DFT results

1. H₄N₂Sn in Cmc2₁: HSE06 computed E_gap 1.02 eV
2. ZrCd in P4/mmm: r2SCAN computed E_gap 0.00 eV